DFT results

We ran GGA-PBEsol on the copper tantalum vanadium oxide CuTaVO6 [P1] (remark: not the ground state; doubtful: the cell and its end members may not have kept one structure) and found that its energy of mixing from CuV2O6 and CuTa2O6 in the P-1 structure is 18.96 meV/atom.